Simulation summary

Compound  Space group  System  Method  Result
single Sc atom on freestanding monolayer 1H-WS2 with an O_S substitutional defect in the upper face  -  landing site when arriving from above  r²SCAN+rVV10  Bader charge of Sc 1.55 e; Hirshfeld-partitioned spin magnetization on Sc 0.44 Bohr magnetons; total spin moment of the cell 1 Bohr magnetons; r_min(Sc–O) 1.88 Å; r_min(Sc–S) 2.55 Å; r_min(Sc–W) 2.76 Å
W  Pm-3n  vacancy-mediated scandium diffusion, replacing tungsten, with a tungsten-site vacancy as its partner  r2SCAN  QB(Sc, TS) from Bader charge analysis 1.22 e; magnetic moment of Sc at the transition state 0 Bohr magnetons; transition-state relaxation volume -1.0 Å3; d_min(Sc-W) at the TS 2.50 Å
4H-SiC  P63mc  pair made of scandium replacing silicon and silicon on the carbon site, 4H polytype, charge +3, on the Si site with 4 C at 1.88 to 1.89 Å and the C site with 4 Si at 1.89 Å, atom: Sc with 6 Si at 2.30 to 2.82 Å and 4 C at 2.36 to 2.69 Å, part of the defect  r2SCAN  net Bader charge on Sc in the ground state 1.24 e